Calculations on an O atom (bonded to 2 Ga and 1 Zn; 2.74 Å from the defect) at an O vacancy (charge 0; the missing O was bonded to 1 In, 1 Ga and 1 Zn; nearest metals In at 1.5 Å, Zn at 1.7 Å, Ga at 2.7 Å, Zn at 2.9 Å and Zn at 3.5 Å) in low-density amorphous structure of InGaZnO4 at 4.75 grams per cubic centimetre with HSE06 on r²SCAN geometries (remark: such values missed their lab check; a learned potential made the glass; includes a lasting rearrangement of the glass) yield a quadrupole coupling C_Q of ¹⁷O of 5.85 MHz.